First-principles data

Formula & System & Functional & Remark & Adsorption energy (negative if bound) [eV] \\
\hline
GaEt3 adsorbed on Si(100)-(2×1), with one Cl on each dimer atom & coverage 0.85 per nm², intact & rev-vdW-DF2//r2SCAN+rVV10 & not checked against measurements; at best metastable, as a reacted form is lower in r2SCAN+rVV10 & -0.49 \\
CF$_{3}$COOH adsorbate on non-crystalline SiO$_{2}$ with an areal density of 4.1 Si-CH$_{3}$ groups per nm² & coverage 0.69 per nm², intact & ωB97M-V//r2SCAN+rVV10 & not checked against measurements; one small patch, and a learned potential made the glass & -0.71 \\
SiMe3(OEt) adsorbed on amorphous HfO2 with 6.7 OH per nm² & coverage 0.84 per nm², intact & r2SCAN+rVV10 & not checked against measurements; one small patch, and a learned potential made the glass & -1.31 \\
Zr(NEtMe)4 adsorbed on fluorinated α-Al2O3(0001), with 15.3 bridging F per nm² & coverage 0.73 per nm², intact & RPBE-D3//r2SCAN+rVV10 & not checked against measurements & -0.75 \\